Computed values

HfSc2N3 (space group P-3m1) | r2SCAN meta-GGA (remark: without LO-TO splitting) | highest Γ-point phonon frequency: 562 cm-1
NaGeAs (space group R3m) | SevenNet-l3i5+D3(BJ) (machine-learned potential) (remark: without LO-TO splitting) | highest Γ-point phonon frequency: 214 cm-1
GaW2C (space group R3m), +1.2% (0001) biaxial strain | HSE06 hybrid DFT (remark: without LO-TO splitting) | highest Γ-point phonon frequency: 670 cm-1
Ti2WIn (space group P4/mmm) | r2SCAN meta-GGA (remark: without LO-TO splitting) | highest Γ-point phonon frequency: 290 cm-1
ordered Zn0.2Cd0.8S0.4Se0.6 (space group R3m), -2% (0001) biaxial strain | HSE06 hybrid DFT (remark: without LO-TO splitting) | highest Γ-point phonon frequency: 303 cm-1
SnCdS2 (space group P4/mmm), in the unit cell of CdPbS2 | HSEsol (remark: without LO-TO splitting) | highest Γ-point phonon frequency: 170 cm-1
NbYSe4 (space group I4_1/a) | MACE-MPA-0+D3(BJ) (machine-learned potential) (remark: without LO-TO splitting) | highest Γ-point phonon frequency: 217 cm-1
MgPbSeTe (space group R3m) | DFT (PBEsol) (remark: without LO-TO splitting) | highest Γ-point phonon frequency: 202 cm-1
Sr2AsI (space group R-3m), -1.5% uniaxial strain along [1-100] | CHGNet 0.3.0+D3(BJ) (machine-learned potential) (remark: without LO-TO splitting) | highest Γ-point phonon frequency: 146 cm-1
ordered In0.25Ga0.25Al0.5N (space group C2/m) | MACE-MPA-0 (machine-learned potential) (remark: without LO-TO splitting) | highest Γ-point phonon frequency: 660 cm-1
β-SrGeP2O8, under uniaxial strain of +0.5% in the [010] direction | r2SCAN meta-GGA (remark: without LO-TO splitting) | highest Γ-point phonon frequency: 1207 cm-1
Zn3CdMg2Te6 (space group P3m1) | r2SCAN meta-GGA (remark: without LO-TO splitting) | highest Γ-point phonon frequency: 289 cm-1
A15 PtCr3 (space group Pm-3n) | DFT (PBEsol) (remark: without LO-TO splitting) | highest Γ-point phonon frequency: 257 cm-1
GeSe2 (space group I4_1/amd) | HISS (remark: without LO-TO splitting) | highest Γ-point phonon frequency: 178 cm-1
SnTlBr3 (space group R-3) | rVV10 (remark: without LO-TO splitting) | highest Γ-point phonon frequency: 125 cm-1
Mn2Cd3SeTe4 (space group I-4m2) | r2SCAN meta-GGA (remark: not the ground state; without LO-TO splitting) | highest Γ-point phonon frequency: 193 cm-1